We ran r2SCAN on HSE06 geometries on Au at the Ga position in 3C-gallium monophosphide (charge +1, spin 3/2, about Td symmetry, nucleus: P with 3 Ga at 2.36 to 2.37 Å and 1 Au at 2.42 Å, 2.42 Å from the atom with the most spin, mean of 4 alike) (remark: the ground state is unsure; the isotropic part lacks core polarization) and found that its A_iso(³¹P) is 58.9 MHz and its b(³¹P) (A∥ = a + 2b) is 28.1 MHz.

When W at the Hf position paired with Si at the Hf position in hafnium zirconate (Pc) (polar orthorhombic phase, Hf and Zr in alternate (001) planes, charge 0, spin 1, about C1 symmetry, nucleus: Hf with 7 O at 2.03 to 2.30 Å, 3.74 Å from the atom with the most spin) is calculated with r2SCAN on HSE06 geometries (remark: hardly checked against measurements for such a metal; the isotropic part lacks core polarization), the isotropic hyperfine coupling constant of ¹⁷⁷Hf is 2.84 MHz and the axial part (A∥ − A_iso)/2 of the ¹⁷⁷Hf hyperfine tensor is 0.28 MHz.

When the third transition state in the aqueous cleavage of the Si-O bond of Si(OSiH3)F2-OSiH3 (a cluster model of SiO2) by water (4 further explicit waters, in pure water, associative path; at this point: 2 H transfers) is calculated with ωB97M-V/SMD//B3LYP-D4, the Si-O Wiberg bond order (bond to the leaving group) is 0.44, the IAO atomic charge at the Si centre is 1.96 e and the partial charge on the leaving oxygen from intrinsic atomic orbital analysis is -0.92 e.

When interstitial Ru in zinc-blende ZnS (F-43m) is calculated with G0W0 from r2SCAN + r2SCAN relaxation energies (remark: a lower state may be missing; less sure for a partly filled d or f shell; the host's gap may be too narrow; not converged with the cell's size; not checked against measurements), the double donor level (2+/+) above E_v is 1.59 eV.

We ran r2SCAN+rVV10 on the reaction O-H* + SiH2Cl2 → O-SiH2Cl* + HCl (first ligand exchange) on amorphous InGaZnO4 with 6.9 OH per nm² (1.16 nm² cell) (remark: this method missed its lab check on barriers; a higher saddle may lie on the way; one patch of a glass that a learned potential made) and found that its forward barrier from the adsorbed state is 0.73 eV, its E(TS) − E(separated reactants) is -0.38 eV, its E(TS) − E(adsorbed products) is 0.59 eV and its overall barrier for reaction and desorption, taken as the largest uphill energy difference from any earlier to any later state is 0.73 eV.

We ran r2SCAN meta-GGA on Li substituting for Ga at an undissociated basal screw dislocation in gallium mononitride (P63mc) (Burgers vector 1/3⟨11-20⟩, line along ⟨11-20⟩, core structure: shuffle set, in the middle of a six-membered ring, one defect per 12.7 Å of line) (remark: this method missed its lab check in Si) and found that its defect–dislocation binding energy for q = -2, positive for attraction is 0.98 eV, its defect–dislocation binding energy for q = 0, positive for attraction is 1.62 eV and its defect–dislocation binding energy for q = -1, positive for attraction is 1.36 eV.

We ran ωB97X-D3(BJ) on the saddle point for the gas-phase VCl4 + Si2Cl6 → V(SiCl3)Cl3 + SiCl4 silylation reaction (reaction path with spin multiplicity 2) and found that its distance between the V and Cl atoms of the bond being broken is 2.39 Å, its MBO of the breaking V–Cl bond is 0.62, its breaking Si–Si bond length is 2.67 Å, its MBO of the breaking Si–Si bond is 0.45, its incipient V–Si bond distance is 2.75 Å and its Mayer bond order between the bond-forming V and Si atoms is 0.45.

When an O atom (neighbours Zn at 1.98 Å (which has 4 O), Zn at 2.01 Å (2 O), In at 2.19 Å (6 O), In at 2.26 Å (5 O); 2.77 Å from the defect) at an O vacancy with one H 2.1 Å away (charge 0; as H on metal; the missing O was bonded to 1 In, 1 Ga and 2 Zn; the metals nearest to the vacant site are Zn at 1.6 Å, Zn at 1.9 Å, In at 2.2 Å, Ga at 3.0 Å and Ga at 3.5 Å) in amorphous In-Ga-Zn oxide (In:Ga:Zn = 1:1:2) is calculated with HSE06 on r2SCAN geometries (remark: a learned potential made the glass; it may ionize in a larger cell; this form is never the stable one in HSE06), the l = 0 component of the spin population in the atom's PAW augmentation sphere is 0.003 electrons and the p spin population ρ_p inside the atom's PAW sphere is 0.035 electrons.

When La at the Hf position paired with F at the O position in hafnium dioxide (Pca21) (-1 charge state, spin-1/2, at the O site with 3 Hf neighbors at an average distance of 2.10 Å, near-C1 symmetry) is calculated with HSE06 hybrid DFT (remark: this charge is never the stable one; the electron may be partly the host's own), the sum of F atomic spin populations is 0.01 electrons, the sum of Hf atomic spin populations is 0.62 electrons, the sum of La atomic spin populations is 0.00 electrons and the sum of O atomic spin populations is 0.36 electrons.

We ran r2SCAN ΔSCF on r2SCAN+rVV10 geometries on an N atom (in H3N2; bonded to H and N, and to Al of the surface) of the adsorbed product of the step N2H4 → NHNH2* + H* (N2H4 dissociates at a bond to H) on bare AlN (10-10) substrate (1.08 nm⁻² coverage) (remark: its lab check passed, but had no case like this; the product may have lower forms) and found that its BE(N 1s) relative to E_vac of the surface prior to adsorption (single-line experimental calibration) is 403.57 eV, its N 1s CLS relative to the substrate component is 2.46 eV, its initial-state component of the N 1s binding energy shift with respect to the substrate line is 1.27 eV and its final-state (screening) contribution to the N 1s binding energy shift from the substrate line is 1.19 eV.

When the reaction SbH3(g) → SbH2* + H* (dissociative adsorption; SbH2 goes to the In atom and H to the P atom) at the two atoms of one dimer (bare In and bare P) on clean mixed-dimer InP(001)-2×4 (slab area 2.77 nm² per cell) is calculated with HSE06-D3(BJ)//r2SCAN+rVV10 (remark: r2SCAN+rVV10 missed its lab check on barriers), the forward barrier from the adsorbed state is 0.85 eV, the E(TS) − E(separated reactants) is 0.14 eV and the barrier ΔE‡ to the back reaction is 1.54 eV.

When an O atom (neighbours Ga at 1.80 Å (which has 4 O), Ga at 1.81 Å (4 O), Ga at 2.03 Å (6 O)) in a-InGaZnO (In:Ga:Zn = 1:4:1) (non-defective cell, melt-quench realization 6, spectrum broadened by 1 eV, photon energies calibrated using the experimental ZnO peak) is calculated with r2SCAN with a full core hole (remark: not checked against measurements; a learned potential made the glass), the O K-edge absorption intensity at the top of peak 1 of 2 (as a cross section) is 1.35 Mb and the peak absorption cross section at the oxygen K edge (2nd peak out of 2) is 0.82 Mb.

We ran rev-vdW-DF2 on cyclo[C(CH3)N(CH3)SiH2N(CH3)] on the mixed Ni/Si-terminated (010) surface of NiSi (b < a < c setting) and found that its intra-adsorbate C–C bond length is 1.51 Å, its longest C–N bond in the adsorbed species is 1.51 Å, its longest N–Si bond in the adsorbed species is 2.21 Å and its longest Si–H bond in the adsorbed species is 1.66 Å.

When an O atom (bonded to 3 In and 1 Zn at 2.11 to 2.15 Å) in amorphous In-Ga-Zn oxide (In:Ga:Zn = 3:2:1) (defect-free, quenched sample 4) is calculated with r2SCAN meta-GGA (remark: such values missed their lab check; a learned potential made the glass), the ¹⁷O NMR quadrupolar coupling parameter C_Q is 2.84 MHz and the quadrupolar asymmetry parameter η_Q is 0.82.

We ran HSE06 on r2SCAN geometries on an O atom (bonded to 2 Ga and 1 Zn; 3.99 Å from the defect) at interstitial H (charge +1; as a hydroxyl; nearest metals Ga at 2.3 Å, Ga at 2.4 Å, Ga at 2.6 Å, Zn at 2.6 Å and Ga at 3.1 Å) in amorphous oxide of Ga and Zn in the atomic ratio 5:1 (remark: such values missed their lab check; a learned potential made the glass) and found that its ¹⁷O NMR quadrupolar coupling parameter C_Q is 5.82 MHz.

When the cleavage of the Ge–Ge bond in Ge(GeH3)(OH)F-GeH3 (Ge cluster model) by HF in aqueous solution (with 3 extra explicit water molecules and 1 M etchant, via an associative route) is calculated with PBE0-D3(BJ)/SMD//B3LYP-D4 (remark: this method missed its lab check; the change with temperature is unreliable; ωB97M-V's barriers for Ge and SiGe are far above those from measured etch rates), the decadic logarithm of the Eyring–Polanyi rate per bond in s⁻¹ at 80 °C with etchant at 1 mol dm⁻³ is -9.4.